DFT results

We ran r2SCAN meta-GGA on La2ZnSiO6 (space group R-3) and found that its ΔEf is -3.12 eV/atom.

When Ta2Ti (space group P-3m1, no. 164) is calculated with DFT (PBE), the ρ_calc is 12.67 g/cm^3, the formation energy ΔEcp relative to the most competing phases is 43 meV/atom, the cohesive energy (E_coh) is 7.14 eV/atom and the DOS at the Fermi level is 1.73 per eV per atom.

When CsDy2Cu3S5 (space group Cmc21) is calculated with r2SCAN meta-GGA (remark: 4f levels left out), the calculated smallest direct band-gap energy Eg,dir is 1.69 eV.

When NRe3 (space group P-6m2, no. 187) is calculated with r2SCAN meta-GGA, the average volume per atom is 12.2 Å^3/atom.